At the r2SCAN level, CdPbAsP in P4̄ (2 + 2 superlattice) shows a formation energy per atom of -0.02 eV per atom. At the HSE06 level, chalcopyrite ZnSiAs2 in I-42d shows an electron effective mass m* of 0.34 mₑ. At the HSE06 level, MoAsP in Pca2₁ (2 + 2 superlattice) shows a formation energy per atom of -0.44 eV per atom. At the r2SCAN level, NiRuAl3 in Cmmm (1 + 1 superlattice) shows a cell volume per atom of 13.1 Å³ per atom. At the r2SCAN level, WPd₂Cd intermetallic in R3̄m shows a near-Fermi-level density of states (DOS, window half-width ≈ 0.4 eV) of 0.710 states/eV per atom. According to r2SCAN+D3(BJ), ordered Hf₀.₅Ti₀.₅S₂ in P3̄m1 (2 + 2 superlattice) has a density of 4.745 g/cm^3, a ⟨dNN⟩ of 2.498 Å, a unit cell dimension a of 3.433 Å, a lattice parameter c of 24.32 Å, a mean interatomic distance between titanium and its 6 nearest neighbouring atoms of 2.467 Å and a mean interatomic distance between hafnium and its 6 nearest neighbouring atoms of 2.529 Å. According to r2SCAN, zirconium nitride (Zr₃N) in R3̄c has a near-Fermi-level density of states (DOS, window half-width ≈ 0.4 eV) of 0.735 states/eV per atom. According to r2SCAN+D3(BJ), GeSe₂ in P4₂/nmc has a formation energy per atom of -0.27 eV per atom. In experiments on GeSe2 (phase not stated), the formation enthalpy is -90 kJ/mol, or -0.311 eV/atom (298 K). At the r2SCAN level, magnesium aluminum gallium selenide (MgAlGaSe₄) in P222 (1 + 1 superlattice) shows a formation energy per atom of -1.03 eV per atom. At the LDA level, vanadium boride (VB) in Pnma (remark: doubtful: it includes the strain energy of another functional's geometry) shows a formation energy per atom of -0.87 eV per atom. As measured, VB (Cmcm) has a formation enthalpy of -138.49 kJ/mol, or -0.71768 eV/atom (298 K). At the PET-OMat-S (machine-learned potential) level, Ag₂Sb₂TeSe in Pmc2₁ (1 + 1 superlattice) shows a G_VRH of 9.53 GPa, a modulus of elasticity (Hill average) of 26.10 GPa, a highest Γ-point phonon frequency of the simulation cell of 206.2 cm-1, a Voigt-Reuss-Hill Poisson ratio ν_VRH of 0.370, a longitudinal sound speed in the polycrystalline material of 2.831 km s⁻¹ and a speed of sound (shear waves, polycrystal) of 1.286 km s⁻¹. According to HSE12s, YNi₂SiGe in Pma2 (2 + 2 superlattice) has a near-Fermi-level density of states (DOS, window half-width ≈ 0.4 eV) of 0.351 states/eV per atom. According to vdW-DF2, ZrTaV₄ intermetallic in F4̄3m (1 + 1 superlattice) has a speed of sound (shear waves, polycrystal) of 1.454 km s⁻¹ and a Debye temperature from elastic constants of 193.1 K. According to r2SCAN, antifluorite Mg₂C has a computed energy gap of 1.11 eV. At the MACE-MPA-0 (machine-learned potential) level, LiBS₂ in I4̄2d shows a C44 of 54.14 GPa, a highest Γ-point phonon frequency of the simulation cell of 654.2 cm-1, a Voigt-Reuss-Hill Poisson ratio ν_VRH of 0.289, a longitudinal sound speed in the polycrystalline material of 7.593 km s⁻¹, a speed of sound (shear waves, polycrystal) of 4.134 km s⁻¹ and a Debye temperature from elastic constants of 558.5 K. At the PBEsol level, Cu2AlGaS4 in I-4 (1 + 1 superlattice) shows a median optical transition energy of 5.398 eV. According to HSE06, Ti3Pb in Pm-3n (remark: doubtful: the cells may be in different spin or electronic states, so their differences needn't come from the stated change) has a cell volume per atom of 18.7 Å³ per atom. According to PBEsol, Ba₂Mg₄CoPt intermetallic in Amm2 (1 + 1 superlattice) has a near-Fermi-level density of states (DOS, window half-width ≈ 0.4 eV) of 0.789 states/eV per atom, a spin polarization near the Fermi level of -14.05 % and a highest spin moment of any atom of 0.396 μ_B. According to MS1, LaZnAlGaGe in P4mm (1 + 1 superlattice) (remark: doubtful: it includes the strain energy of another functional's geometry) has a formation energy per atom of -0.49 eV per atom. According to r2SCAN, strontium nickel tin germanide (SrNiSnGe₂) in I4mm has a cell volume per atom of 20.9 Å³ per atom. At the r2SCAN level, IrRhSi2 in Pmn21 (2 + 2 superlattice) shows a mean interatomic distance between rhodium and its 6 nearest neighbouring atoms of 2.456 Å. According to MACE-MPA-0 (machine-learned potential), HfZrCu2Ga2 in P-6m2 (2 + 2 superlattice) has a compression modulus of 114 GPa. According to PBEsol, CuCo₂Sn intermetallic in P4/mmm has a near-Fermi-level density of states (DOS, window half-width ≈ 0.4 eV) of 1.128 states/eV per atom, a spin polarization near the Fermi level of -52.66 %, a G_VRH of 76.61 GPa, a modulus of elasticity (Hill average) of 201.4 GPa, a C11 of 274.9 GPa and a C12 of 116.5 GPa. At the PET-OMAD-S (machine-learned potential) level, BaMgPb intermetallic in Pnma shows a compression modulus of 28 GPa. At the LDA level, scandium zirconium titanium phosphide (Sc₂Zr₃Ti₃P₄) in Pmm2 (1 + 1 superlattice) shows a near-Fermi-level density of states (DOS, window half-width ≈ 0.4 eV) of 0.716 states/eV per atom. According to PBEsol, Pb₂H₂O₂ClBr in P3m1 has a cell volume per atom of 18.9 Å³ per atom. At the PBEsol level, barium magnesium copper phosphide (Ba₂MgCu₃P₄) in P4̄m2 shows a formation energy per atom of -0.66 eV per atom. According to SevenNet-0 (machine-learned potential), potassium sodium indium arsenide (KNaIn₂As₂) in Cm (1 + 1 superlattice) has a formation energy per atom of -0.41 eV per atom. According to r2SCAN, hafnium indium nitride (Hf₂InN) in R3̄m has a unit cell dimension a of 3.219 Å, a lattice parameter c of 22.29 Å, a density of 12.10 g/cm^3, a ⟨dNN⟩ of 2.451 Å and a mean interatomic distance between hafnium and its 3 nearest neighbouring atoms of 2.239 Å. At the TPSS level, ordered Si₀.₅Ge₀.₅ in P2₁ (2 + 2 superlattice) shows a median optical transition energy of 2.421 eV. At the MACE-MPA-0 (machine-learned potential) level, YPtNiIn intermetallic in P6₃mc shows a cell volume per atom of 19.4 Å³ per atom. According to PBEsol+DMFT, TaRu intermetallic in P4/nmm has a maximum dynamically screened moment of a d shell in the paramagnetic state of 0.148 μ_B, a largest instantaneous d-shell moment m_inst of 1.530 μ_B and a QP mass enhancement of 1.160.